DFT results

Within PBEsol, an atomically thin sheet of SnNb2S6 is found to have a formation energy of -0.8 eV/atom. Within r2SCAN, trigonal Ca2Mg4SbBi3 [No. 156] (keeping the Ca2Mg4AsBi3 lattice) is found to have an electron effective mass of 0.32 m_e.